DFT results

compound, system, method, remark, "lowest segregation energy, referenced to a substitutional site in bulk Rh (negative values favour segregation) [eV]"
W segregated at the Σ5 (310)[001] symmetric tilt grain boundary in fcc Rh, one solute atom per 0.91 nm², DFT-r2SCAN, this method missed its lab check, -0.23